an adatom of Se on free-standing monolayer GeSe (puckered) by dielectric-dependent range-separated hybrid r2SCAN (remark: depends on the cell's size; a charge is only barely stable; such values missed their lab check) → (0/+) charge transition level above the VBM 0.07 eV, (0/+) charge transition level below the CBM 2.59 eV, vacuum-aligned ε(+1/0) -5.45 eV
4H-SiC (P63mc), vacant C site, at a cubic (k) C lattice site, total spin moment 1 μB in the -1 charge state and 0 μB in the -2 charge state by DD-r2SCAN (remark: one charge is never the lowest (negative U); this level is far from its measurements) → (2-/-) charge transition level above the VBM 2.90 eV, (2-/-) charge transition level below the CBM 0.61 eV